Simulation summary

r2SCAN run on manganese nickel phosphide (MnNiP) (Pnma) finished: cell volume per atom = 11.9 Å3/atom
r2SCAN run on strontium chromium thorium nitride (SrCrThN4) (P21/m) finished: magnitude of the Cr quadrupole coupling constant = 17.9 MHz, highest zero-field quadrupole resonance frequency of the Cr nuclei = 8.95 MHz, EFG Vzz (Th) = 30.8 ×10²¹ V/m², electric field gradient asymmetry η at the thorium nucleus = 0.60, magnitude of the Th quadrupole coupling constant = 2318 MHz, highest zero-field quadrupole resonance frequency of the Th nuclei = 655 MHz
r2SCAN run on intermetallic LaPtAuIn (F-43m) finished: unscreened free-electron (Drude) plasma energy = 6.17 eV, energy of the lowest-lying plasmon = 12.09 eV, −ε1/ε2 at 633 nm = 1.4, solar absorptance of an opaque sample = 31 %, visible transmittance T_vis at a film thickness of 10 nm = 52 %, mean ε2 over 800–2500 nm (interband only, no Drude term) = 33
r2SCAN run on Ti5Sn3P (P63/mcm) finished: number of 3d electrons per titanium atom in filled states = 3.0, centre of gravity of the occupied Ti 3d states with respect to the Fermi energy = -1.66 eV, number of 5s electrons per tin atom in filled states = 1.4, centre of gravity of the occupied Sn 5s states with respect to the Fermi energy = -7.99 eV, number of 5p electrons per tin atom in filled states = 3.1, centre of gravity of the occupied Sn 5p states with respect to the Fermi energy = -2.96 eV
r2SCAN run on LaScZnGa (F-43m) finished: closest La–Ga contact distance = 3.09 Å, closest La–Zn contact distance = 3.09 Å, closest Sc–Zn contact distance = 3.09 Å
r2SCAN run on vanadium nickel germanide (VNiGe) (Pnma) finished: number of 3d electrons per vanadium atom in filled states = 3.9, centre of gravity of the occupied V 3d states with respect to the Fermi energy = -1.82 eV, number of 3d electrons per nickel atom in filled states = 8.9, centre of gravity of the occupied Ni 3d states with respect to the Fermi energy = -2.54 eV, number of 4s electrons per germanium atom in filled states = 1.4, centre of gravity of the occupied Ge 4s states with respect to the Fermi energy = -9.85 eV
r2SCAN run on intermetallic La3Zn2In3 (Cmcm) finished: average net Bader charge per La atom = 1.32 e, average net Bader charge per Zn atom = -0.60 e, average net Bader charge per In atom = -0.92 e
r2SCAN run on TaMnIrGa (F-43m) finished: formation energy per atom = -0.41 eV atom⁻¹
r²SCAN+rVV10 run on rubidium gadolinium selenide (RbGdSe4) (P4/nbm) finished: nearest-neighbour Se–Se distance = 2.40 Å, closest Gd–Se contact distance = 3.00 Å, closest Rb–Se contact distance = 3.52 Å
r2SCAN run on intermetallic Nb2MnCo3 (R-3m) finished: theoretical band-gap energy = 0.00 eV
r2SCAN run on calcium tin fluoride (CaSn2F11) (Ibam) finished: formation energy relative to the convex hull = 64 meV/atom, E_coh = 4.08 eV atom⁻¹, volumetric mass density = 3.56 g/cc, ΔHf (incl. SOC) = -2.770 eV atom⁻¹
r2SCAN run on NaTl2SbO6 (R3) finished: magnitude of the Sb quadrupole coupling constant = 9.96 MHz, highest zero-field quadrupole resonance frequency of the Sb nuclei = 2.99 MHz